First-principles data

r2SCAN gives TlBiS$_2$ (space group C2/m) a density of 7.25 g/cm^3, an energy relative to the most stable decomposition products of 32 meV atom⁻¹ and an atomization energy per atom of 3.03 eV atom⁻¹. r2SCAN predicts that Zr3Si2As4 (space group Pnma) has a density of 6.30 g/cm^3, an energy relative to the most stable decomposition products of 40 meV atom⁻¹, an atomization energy per atom of 5.09 eV atom⁻¹ and a density of states at the Fermi level of 0.26 per eV per atom. r2SCAN+U predicts that LiBa$_8$Mg$_2$MnMo$_4$O$_{24}$ (space group I4/mmm) has a density of 6.17 g/cm^3 and an energy relative to the most stable decomposition products of 1 meV atom⁻¹. r2SCAN gives BaCu$_5$Si$_3$ (space group Cmcm) a density of 6.21 g/cm^3, an energy relative to the most stable decomposition products of 34 meV atom⁻¹, an atomization energy per atom of 4.17 eV atom⁻¹ and a density of states at the Fermi level of 0.34 per eV per atom. r2SCAN+U predicts that CaFe$_2$Sb$_2$(PO$_4$)$_5$(SO$_4$) (space group P1) has a density of 3.58 g/cm^3 and an energy relative to the most stable decomposition products of 33 meV atom⁻¹. r2SCAN gives B2O3 (space group I-43d) a density of 1.22 g/cm^3, an energy relative to the most stable decomposition products of 54 meV atom⁻¹ and an atomization energy per atom of 6.67 eV atom⁻¹. As measured, B2O3 (amorphous, vitreous) has a density of 1.8766 g/cm³ (273 K). As measured, B2O3 (hexagonal, P3121) has a cohesive energy of 6.4718 eV per atom (0 K). r2SCAN+rVV10 gives Cs$_2$TiS$_3$ (space group Cmcm) a density of 3.70 g/cm^3, an energy relative to the most stable decomposition products of -78 meV atom⁻¹ and an atomization energy per atom of 4.28 eV atom⁻¹. r2SCAN predicts that Bi$_{13}$O$_{20}$ (space group R3) has a density of 9.19 g/cm^3, an energy relative to the most stable decomposition products of 21 meV atom⁻¹ and an atomization energy per atom of 3.87 eV atom⁻¹. r2SCAN+U+rVV10 predicts that CaCuSe$_4$O$_{10}$ (space group P-1) has a density of 4.11 g/cm^3 and an energy relative to the most stable decomposition products of 38 meV atom⁻¹. r2SCAN gives orthorhombic CaYGe3 (space group Pmmn) a density of 5.10 g/cm^3, an energy relative to the most stable decomposition products of 59 meV atom⁻¹, an atomization energy per atom of 4.24 eV atom⁻¹ and a density of states at the Fermi level of 0.26 per eV per atom. r2SCAN+rVV10 gives Ag2BeSnTe4 (space group I-42m) a density of 5.93 g/cm^3, an energy relative to the most stable decomposition products of 57 meV atom⁻¹ and an atomization energy per atom of 3.12 eV atom⁻¹. r2SCAN predicts that La$_3$Ta$_2$N$_6$ (space group I4/mmm) has a density of 8.57 g/cm^3, an energy relative to the most stable decomposition products of -148 meV atom⁻¹, an atomization energy per atom of 6.76 eV atom⁻¹ and a density of states at the Fermi level of 0.16 per eV per atom. r2SCAN predicts that SrPd$_5$Pt$_3$TlSi$_8$ (space group Pm) has a density of 8.40 g/cm^3, an atomization energy per atom of 4.98 eV atom⁻¹ and a density of states at the Fermi level of 0.155 per eV per atom. r2SCAN+rVV10 predicts that ZrVBi (space group I4/mmm) (no spin) has a density of 9.31 g/cm^3, an atomization energy per atom of 4.68 eV atom⁻¹ and a density of states at the Fermi level of 0.571 per eV per atom. r2SCAN predicts that ScPtAl (space group P6$_3$/mmc) has a density of 8.64 g/cm^3, an energy relative to the most stable decomposition products of 71 meV atom⁻¹, an atomization energy per atom of 5.59 eV atom⁻¹ and a density of states at the Fermi level of 0.39 per eV per atom. r2SCAN gives BaV2WO6 (space group Amm2) a density of 6.58 g/cm^3 and an atomization energy per atom of 6.30 eV atom⁻¹. r2SCAN+rVV10 predicts that Ru$_2$SnP$_2$ (space group I4/mmm) has a density of 8.18 g/cm^3, an energy relative to the most stable decomposition products of 174 meV atom⁻¹, an atomization energy per atom of 5.15 eV atom⁻¹ and a density of states at the Fermi level of 0.37 per eV per atom. r2SCAN predicts that Zr$_9$C$_6$As$_4$ (space group R-3m) has a density of 6.73 g/cm^3, an energy relative to the most stable decomposition products of 94 meV atom⁻¹, an atomization energy per atom of 6.70 eV atom⁻¹ and a density of states at the Fermi level of 0.22 per eV per atom. r2SCAN gives SrNb$_2$O$_3$ (space group I4/mmm) a density of 6.26 g/cm^3, an energy relative to the most stable decomposition products of 72 meV atom⁻¹, an atomization energy per atom of 6.37 eV atom⁻¹ and a density of states at the Fermi level of 0.35 per eV per atom. PBEsol gives Ni$_3$GaSi$_5$ (space group Imm2) a density of 5.42 g/cm^3, an energy relative to the most stable decomposition products of -7 meV atom⁻¹ and a density of states at the Fermi level of 0.22 per eV per atom. r2SCAN+rVV10 gives rock-salt BaTe a density of 5.10 g/cm^3 and an atomization energy per atom of 4.48 eV atom⁻¹. In the lab, it shows a density of 5.13 g/cm³ (298 K) and a cohesive energy of 707 kJ/mol (heats of formation). r2SCAN predicts that Fe$_3$SnGe (space group R-3m) has a density of 7.79 g/cm^3, an energy relative to the most stable decomposition products of 66 meV atom⁻¹, an atomization energy per atom of 4.22 eV atom⁻¹ and a density of states at the Fermi level of 0.62 per eV per atom. r2SCAN predicts that AgScZr$_2$Te$_6$ (space group P-31m) has a density of 6.03 g/cm^3, an energy relative to the most stable decomposition products of 11 meV atom⁻¹, an atomization energy per atom of 4.19 eV atom⁻¹ and a density of states at the Fermi level of 0.04 per eV per atom. r2SCAN+rVV10 predicts that WTeSe (space group P-6m2) has a density of 9.38 g/cm^3, an energy relative to the most stable decomposition products of 49 meV atom⁻¹ and an atomization energy per atom of 4.85 eV atom⁻¹. r2SCAN+rVV10 predicts that Cu$_2$ReCl$_6$ (space group P-1) has a density of 4.65 g/cm^3 and an atomization energy per atom of 3.48 eV atom⁻¹. r2SCAN+rVV10 predicts that MnW$_7$Se$_{16}$ (space group P-6m2) has a density of 8.69 g/cm^3, an atomization energy per atom of 4.95 eV atom⁻¹ and a density of states at the Fermi level of 0.135 per eV per atom. PBEsol predicts that NiTi3S6 (space group R3m) has a density of 3.82 g/cm^3 and a density of states at the Fermi level of 0.41 per eV per atom. r2SCAN gives CoIr$_{14}$Ga$_{16}$ (space group Fm-3m) a density of 14.83 g/cm^3, an energy relative to the most stable decomposition products of 24 meV atom⁻¹, an atomization energy per atom of 5.26 eV atom⁻¹ and a density of states at the Fermi level of 0.22 per eV per atom. r2SCAN+rVV10 predicts that Sc$_{23}$CmTe$_{12}$S$_{24}$ (space group Pmm2) has a density of 3.95 g/cm^3, an energy relative to the most stable decomposition products of 32 meV atom⁻¹ and an atomization energy per atom of 5.35 eV atom⁻¹. r2SCAN predicts that Ti$_2$Nb$_2$W$_2$HgBi (space group Cmcm) has a density of 11.37 g/cm^3, an energy relative to the most stable decomposition products of 52 meV atom⁻¹, an atomization energy per atom of 5.19 eV atom⁻¹ and a density of states at the Fermi level of 0.60 per eV per atom. r2SCAN gives Mo$_2$C (space group Pnnm) a density of 9.11 g/cm^3, an energy relative to the most stable decomposition products of -26 meV atom⁻¹, an atomization energy per atom of 6.42 eV atom⁻¹ and a density of states at the Fermi level of 0.56 per eV per atom. As measured, Mo2C (phase not stated) has a density of 9.1 g/cm³. As measured, Mo2C (β, hexagonal, P63/mmc) has a cohesive energy of 7.18 eV per atom (atomization energy from thermochemical data at 298 K). r2SCAN+D4 predicts that Fr$_3$SbTe$_3$ (space group Pnma) has a density of 5.28 g/cm^3 and an energy relative to the most stable decomposition products of 27 meV atom⁻¹.